{"compound": "CaZnSe2", "space_group": "R-3m", "method": "r2SCAN+D3(BJ)", "mean atomic volume [Å3/atom]": 21.9}
{"compound": "In3GaSbPAs2", "space_group": "Cm", "method": "r²SCAN", "min. optical phonon freq. at Γ (imag. as negative) [1/cm]": 38.74}
{"compound": "ZrGa2", "space_group": "P6/mmm", "method": "r²SCAN", "lattice parameter a [Å]": 4.090, "c [Å]": 3.660, "ρ [g/cm^3]": 7.224, "average nearest-neighbour interatomic distance [Å]": 2.570, "minimum first-shell distance around Ga [Å]": 2.362, "largest Ga–ligand distance in the first coordination shell [Å]": 2.362}
{"compound": "NaRbK2OI2", "space_group": "I4mm", "method": "PBEsol", "remark": "doubtful", "directional harmonic mean hole mass ⟨1/m_h*⟩⁻¹ [m_e]": 1.536}
{"compound": "Sr2MgBi2", "space_group": "Cmc21", "method": "PET-MAD-S 1.6 (machine-learned potential)", "mean atomic volume [Å3/atom]": 36.2}
{"compound": "LuTi2Co3", "space_group": "P4/mmm", "method": "MS-PBEl", "total magnetic moment per atom [μB per atom]": 0.37}
{"compound": "Cd2ZnSeSTe", "space_group": "C2", "method": "MACE-MPA-0 (machine-learned potential)", "mean atomic volume [Å3/atom]": 28.6}
{"compound": "Bi2O2S", "space_group": "P-3m1", "system": "-2% biaxial strain in the (0001) plane", "method": "AM05", "remark": "without LO-TO splitting", "highest phonon wavenumber at q = 0 (without LO–TO splitting) [1/cm]": 381}
{"compound": "Sr2Ru4Si3Ge", "space_group": "Amm2", "system": "at 7.5 GPa", "method": "MACE-MPA-0 (machine-learned potential)", "min. optical phonon freq. at Γ (imag. as negative) [1/cm]": 107.5}
{"compound": "Li2ZnSiSe2S2", "space_group": "C2", "method": "rev-vdW-DF2", "electron effective mass m* [m_e]": 0.32}
{"compound": "KSeO2F", "space_group": "P21/m", "system": "uniaxial strain ∥ [100]: +0.8%", "method": "GW (G0W0 from r2SCAN)", "calculated bandgap [eV]": 7.12}
{"compound": "ZrTa2NbB4", "space_group": "Pmm2", "method": "LDA", "average DOS within approximately ±0.2 eV of the Fermi level [states/eV per atom]": 0.247}
{"compound": "CaAu2In", "space_group": "P4/mmm", "method": "HSE06", "bulk modulus B [GPa]": 65}
{"compound": "TiRhCu2", "space_group": "P4/mmm", "method": "HSE06", "calculated bandgap [eV]": 0.00}
{"compound": "Zr2PtAl3", "space_group": "P3m1", "method": "SevenNet-0 (machine-learned potential)", "heat of formation [eV per atom]": -0.40}
{"compound": "C15 TaV2", "space_group": "Fd-3m", "system": "-1% uniaxial strain along [110]", "method": "HISS", "average DOS within approximately ±0.2 eV of the Fermi level [states/eV per atom]": 1.084, "E_strain [meV per atom]": -0.076, "σ_uniaxial (tensile > 0) [GPa]": -0.189}
{"compound": "BaInGa3", "space_group": "I-4m2", "system": "+1% (001) biaxial strain", "method": "r²SCAN", "mean atomic volume [Å3/atom]": 24.5}
{"compound": "CsYSeTe", "space_group": "R3m", "method": "PET-MAD-S 1.6 (machine-learned potential)", "Voigt–Reuss–Hill shear modulus [GPa]": 19.84, "modulus of elasticity (Hill average) [GPa]": 49.75, "elastic stiffness c11 [GPa]": 58.94, "elastic stiffness c12 [GPa]": 18.54, "elastic stiffness c13 [GPa]": 19.52, "elastic stiffness c33 [GPa]": 71.52}
{"compound": "Li2CdGeSe2Te2", "space_group": "C2", "method": "SevenNet-0 (machine-learned potential)", "heat of formation [eV per atom]": -0.65}
{"compound": "SrInSnH", "space_group": "P3m1", "method": "r²SCAN", "mean atomic volume [Å3/atom]": 24.8}
{"compound": "AgSn2Bi3", "space_group": "Cc", "method": "r²SCAN", "average DOS within approximately ±0.4 eV of the Fermi level [states/eV per atom]": 0.188}
{"compound": "Sc2S3", "space_group": "C2/c", "method": "r²SCAN", "calculated minimum direct energy gap [eV]": 1.482, "observed": "Sc2S3 (Fddd): band gap = 2.78 eV"}
{"compound": "PbAl2S4", "space_group": "I422", "method": "r²SCAN", "electron effective mass m* [m_e]": 0.31}
{"compound": "MgCd4SeTe4", "space_group": "Imm2", "method": "LDA", "calculated minimum direct energy gap [eV]": 0.608}
{"compound": "ScIn3AlN5", "space_group": "R3m", "system": "uniaxial strain ∥ [1-100]: +3%", "method": "HSE06", "remark": "without LO-TO splitting", "highest phonon wavenumber at q = 0 (without LO–TO splitting) [1/cm]": 749}
{"compound": "BaSnTe2", "space_group": "R-3m", "system": "constrained to the SrSnTe2 lattice", "method": "HSE06", "calculated minimum direct energy gap [eV]": 1.714}
{"compound": "MoSe3", "space_group": "P6322", "method": "HSE06", "remark": "doubtful: the cell's symmetry or starting geometry may have kept it from a lower structure; without LO-TO splitting", "highest phonon wavenumber at q = 0 (without LO–TO splitting) [1/cm]": 288}
{"compound": "Rb2CdBr4", "space_group": "I4/mmm", "method": "MACE-MPA-0 (machine-learned potential)", "remark": "without LO-TO splitting", "highest phonon wavenumber at q = 0 (without LO–TO splitting) [1/cm]": 139}
{"compound": "B3Al2As4Sb", "space_group": "R3m", "method": "PET-OMat-S (machine-learned potential)", "elastic stiffness c44 [GPa]": 48.10, "ν_VRH": 0.236, "empirical-model Hv [GPa]": 8.386, "v_L (polycrystal) [km s⁻¹]": 5.960, "polycrystalline transverse sound velocity [km s⁻¹]": 3.503, "elastic Debye temperature θ_D [K]": 436.0}
{"compound": "Hf3ZrC4", "space_group": "Pm-3m", "method": "PBEsol", "ρ [g/cm^3]": 11.35, "average nearest-neighbour interatomic distance [Å]": 2.311, "lattice parameter a [Å]": 4.621, "average distance d_avg from Zr to the 6 nearest atoms [Å]": 2.311, "average distance d_avg from Hf to the 6 nearest atoms [Å]": 2.311}
{"compound": "Ta2Ti3C2N3", "space_group": "P3m1", "method": "HSE06", "average DOS within approximately ±0.2 eV of the Fermi level [states/eV per atom]": 0.332, "spin polarization near the Fermi level [%]": 51.48, "largest on-site spin moment [μB]": 0.601}
{"compound": "ZnNbF6", "space_group": "P312", "system": "+2.4% biaxial strain in the (0001) plane", "method": "PET-OMAD-S (machine-learned potential)", "mean atomic volume [Å3/atom]": 13.4}